Calculated properties

We ran transition-state theory on optB88-vdW//r2SCAN+rVV10 on the reaction O-[C3H9Si]* + Si(NCO)4 → O-Si(NCO)3* + [C3H9Si]NCO at a full inhibitor layer of (dimethylamino)trimethylsilane (bound by SiMe3(NMe2) + H* → SiC3H9* + C2H7N; 0.7 per nm²) on methylated a-SiO₂ representing SiOCH, with surface densities of 2.8 nm⁻² for Si-CH₃ and 1.4 nm⁻² for OH (10 Pa gas pressure, 1.45 nm² cell) (remark: not checked against measurements; one patch of a glass that a learned potential made; the slab may have a lower form; with estimated vibrations) and found that its log10 of the forward rate constant from the adsorbed state (s⁻¹) at 250 °C is -11.9.

We ran transition-state theory on HSE06-D3(BJ)//r2SCAN+rVV10 on the reaction [C6H6N]* + Hf(NO3)4 → NO3* + [C6H6N]Hf(NO3)3 at a full inhibitor layer of aniline (bound by aniline + OH* → C6H6N* + H2O; 4.2 per nm²) on amorphous HfO2 with 6.7 OH per nm² (1.19 nm² cell, gas at 10 Pa) (remark: not checked against measurements; from a constrained structure, not a true saddle; one patch of a glass that a learned potential made; the true top may be higher; with estimated vibrations) and found that its log10 of the forward rate constant from the adsorbed state (s⁻¹) at 250 °C is -6.4, its base-10 logarithm of the reverse rate coefficient in s⁻¹ at 250 °C is -6.0 and its log10 γ (γ = reaction probability per collision) at 250 °C is -20.1.

We ran transition-state theory on rev-vdW-DF2//r2SCAN+rVV10 on the reaction [C6H6N]* + Ru(EtCp)(dmpd) → dmpd* + [C6H6N]Ru(EtCp) (Ru(EtCp)(dmpd) = (2,4-dimethylpentadienyl)(ethylcyclopentadienyl)ruthenium) at a full inhibitor layer of aniline (bound by aniline → C6H6N* + ½ H2; 5.4 per nm²) on Cu (111), bare (10 Pa gas pressure, 1.48 nm² cell) (remark: not checked against measurements; a surface atom is drawn up, over an unknown barrier; from a constrained structure, not a true saddle; with estimated vibrations) and found that its log10 of the forward rate constant from the adsorbed state (s⁻¹) at 250 °C is -22.0.

We ran transition-state theory on rev-vdW-DF2//r2SCAN+rVV10 on the reaction MoO2Cl2 → MoO2Cl* + Cl* at a full inhibitor layer of butanethiol (bound by BuSH → C4H9S* + ½ H2; 5.7 per nm²) on Ru(0001)-(2×2)-O (0.25 ML, hcp sites) (10 Pa gas pressure, 1.76 nm² cell) (remark: not checked against measurements; from a constrained structure, not a true saddle; the inhibitors move aside, over an unknown barrier; the top may be a constrained point on the way into the layer; with estimated vibrations) and found that its log10 of the forward rate constant from the adsorbed state (s⁻¹) at 400 °C is -1.8.

When the reaction [C4H9S]* + AlEt3 → Et* + [C4H9S]AlEt2 (AlEt3 = triethylaluminium) at a full inhibitor layer of butanethiol (bound by BuSH → C4H9S* + ½ H2; 6.1 per nm²), less one molecule per cell, on W (110), bare (10 Pa gas pressure, 1.48 nm² cell) is calculated with transition-state theory on rev-vdW-DF2//r2SCAN+rVV10 (remark: not checked against measurements; from a constrained structure, not a true saddle; its electronic state is in doubt; the reference layer relaxed to a lower form; with estimated vibrations), the log10 of the forward rate constant from the adsorbed state (s⁻¹) at 250 °C is -1.8.